compound	symmetry	method	result
Rb2MgSnSe4	I-42m	r2SCAN+rVV10	E_hull 0.0 meV atom⁻¹; E_coh 3.40 eV atom⁻¹; crystal density 4.44 g/cm^3; heat of formation with spin-orbit effects included -1.181 eV atom⁻¹
GdPdPtIn	P63mc	r2SCAN	imaginary part of the interband dielectric function at 0.5 eV 93; imaginary part of the interband dielectric function at 0.75 eV 48; imaginary part of the interband dielectric function at 1 eV 26; imaginary part of the interband dielectric function at 1.25 eV 19; imaginary part of the interband dielectric function at 1.5 eV 12; imaginary part of the interband dielectric function at 2 eV 8.8